compound & symmetry & case & method & remark & result \\
\hline
scheelite-type BaMoO$_{4}$ & - & Ti incorporated on the Mo sublattice, 1 in 4 & HISS & - & calculated gap between filled and empty levels 3.324 eV; net spin moment of the cell 2 μB; largest spin moment on one atom 0.814 μB \\
barium vanadium oxide Ba$_{2}$VO$_{4}$ & P2$_{1}$/c, No. 14 & Br incorporated on the O sublattice (site 4 of 4), 1 in 16 & r2SCAN+D3(BJ)-ATM & - & calculated gap between filled and empty levels 0.419 eV \\
Zr$_{2}$SnSiTe$_{2}$ & P$\bar{4}$m2, No. 115 & neutral vacancy on the Zr sublattice, 24-atom cell & PBEsol & - & calculated gap between filled and empty levels 0.000 eV \\
strontium rhodium phosphide SrRh$_{2}$P$_{2}$ & P3$_{2}$21, No. 154 & neutral vacancy on the Sr sublattice, 30-atom cell & r2SCAN+D3(BJ)-ATM & - & calculated gap between filled and empty levels 0.000 eV \\
Ag$_{2}$Ga$_{2}$STe$_{3}$ & C2, No. 5 & Sb incorporated on the Te sublattice (site 1 of 2), 1 in 12 & HSE06 & - & calculated gap between filled and empty levels 0.594 eV; net spin moment of the cell 1 μB; largest spin moment on one atom 0.273 μB \\
high-pressure UO$_{3}$ & - & Ta incorporated on the U sublattice, 1 in 8 & HSE06 & - & calculated gap between filled and empty levels 2.183 eV; net spin moment of the cell 1 μB; largest spin moment on one atom 0.682 μB \\
Si4Ge3Sn & Cmm2 & - & PBEsol & - & calculated gap between filled and empty levels 0.000 eV \\
scandium rhodium carbide ScRh$_{3}$C & Pm$\bar{3}$m, No. 221 & neutral O interstitial defect, 35-atom cell & HSE06 & - & calculated gap between filled and empty levels 0.000 eV \\
TiPdSi & Pnma & - & MS0 & - & calculated gap between filled and empty levels 0.000 eV \\
CuSiO$_{3}$ & Pmma, No. 51 & Ti incorporated on the Cu sublattice, 1 in 6 & HSE06+D3(BJ) & not the ground state & calculated gap between filled and empty levels 0.017 eV; net spin moment of the cell 5 μB; largest spin moment on one atom 0.746 μB \\
stannite Cu2CdGeSe4 & I-42m & Cr substituting for Ge, 1 in 5 & PBEsol & - & calculated gap between filled and empty levels 0.157 eV \\
SnHgAg$_2$SSe$_3$ & Cm, monoclinic & gallium-on-mercury substitution (Ga$_{Hg}$), 1 out of 4 & rev-vdW-DF2 & - & calculated gap between filled and empty levels 0.000 eV \\
LaTaN$_{2}$O & Pmc2$_{1}$, No. 26 & C incorporated on the N sublattice (4-fold site), 1 in 16 & HSEsol & - & calculated gap between filled and empty levels 0.926 eV; net spin moment of the cell 1 μB; largest spin moment on one atom 0.465 μB \\
triclinic Hg10SSeTe8 & No. 1 & - & r2SCAN+D4 & - & calculated gap between filled and empty levels 0.000 eV \\
CsH$_{4}$MnO$_{2}$F$_{4}$ & C2/c, No. 15 & neutral vacancy on the F sublattice (site 2 of 2), 24-atom cell & HSE06 & - & calculated gap between filled and empty levels 1.996 eV; net spin moment of the cell 9 μB; largest spin moment on one atom 4.594 μB \\
Al$_{4}$PAsSb$_{2}$ & Amm2, No. 38 & neutral Al-on-Sb antisite, 48-atom cell & MS-PBEl & - & calculated gap between filled and empty levels 0.000 eV \\
PdSe$_{2}$O$_{5}$ & C2/c, No. 15 & Cu incorporated on the Pd sublattice, 1 in 4 & vdW-DF-C09 & - & calculated gap between filled and empty levels 0.372 eV \\
Ba$_{3}$Tm$_{2}$O$_{5}$Cl$_{2}$ & I4/mmm, No. 139 & neutral vacancy on the Ba sublattice (12-fold site), 24-atom cell & PBEsol & - & calculated gap between filled and empty levels 0.039 eV \\
In3Ga3P2As4 & P3m1 & - & LDA & - & calculated gap between filled and empty levels 0.000 eV \\
Mo$_{2}$VSe$_{2}$Te$_{4}$ & P3m1, No. 156 & neutral Se-on-Te antisite (site 1 of 4), 36-atom cell & r2SCAN+rVV10 & doubtful: the moment doesn't fit the electron count, so bands are partly filled on this k-mesh & calculated gap between filled and empty levels 0.000 eV \\
mcbirneyite (Cu$_{3}$V$_{2}$O$_{8}$) & - & Si incorporated on the vanadium sublattice, 1 in 4 & HSE06 & - & calculated gap between filled and empty levels 1.821 eV; net spin moment of the cell 5 μB; largest spin moment on one atom 0.769 μB \\
Cd$_{3}$AsI$_{3}$ & Pm, No. 6 & Sn incorporated on the As sublattice, 1 in 4 & mTASK & doubtful: the k-points may have missed a band edge, or a crossing of bands & calculated gap between filled and empty levels 0.398 eV \\
sodium strontium lanthanum fluoride NaSrLaF$_{6}$ & P3, No. 143 & O incorporated on the F sublattice (next to 8 F, 1 La, 1 Na and 2 Sr), 8.33% O & GW (G0W0 from HSE06) & - & calculated gap between filled and empty levels 6.096 eV \\
In$_{6}$PAs$_{2}$Sb$_{3}$ & P1, No. 1 & Pb incorporated on the In sublattice (site 5 of 6), 1 in 12 & r2SCAN+rVV10 & - & calculated gap between filled and empty levels 0.000 eV \\
Ge$_{15}$Si & P1, No. 1 & neutral vacancy on the Ge sublattice (site 8 of 15), 32-atom cell & r2SCAN & - & calculated gap between filled and empty levels 0.000 eV \\
hafnium selenide HfSe$_{3}$ & P2$_{1}$/m, No. 11 & Rh incorporated on the Se sublattice (site 1 of 3), 1 in 24 & SG4 & - & calculated gap between filled and empty levels 0.000 eV \\
KO$_{2}$Cl & Cmcm, No. 63 & P incorporated on the O sublattice, 6.25% P & evGW0@r2SCAN & - & calculated gap between filled and empty levels 3.451 eV \\
KIBr2 & R-3m & Se substituting for Br, 1 in 14 & DD-r2SCANH & - & calculated gap between filled and empty levels 2.810 eV; net spin moment of the cell 1 μB; largest spin moment on one atom 0.463 μB \\
KMo2O2Cl7 & C2/c & - & PBEsol & - & calculated gap between filled and empty levels 0.664 eV \\
In$_{7}$P$_{2}$As$_{4}$Sb & Cm, No. 8 & - & HSE06 & - & calculated gap between filled and empty levels 0.000 eV \\
Rb$_{2}$CdCl$_{2}$Br$_{2}$ & I4/mmm, No. 139 & Se incorporated on the Br sublattice, 1 in 10 & DD-r2SCANH & - & calculated gap between filled and empty levels 3.546 eV; net spin moment of the cell 1 μB; largest spin moment on one atom 0.539 μB \\
tantalum phosphide TaP & I4$_{1}$md, No. 109 & - & HSE06 & - & calculated gap between filled and empty levels 0.101 eV \\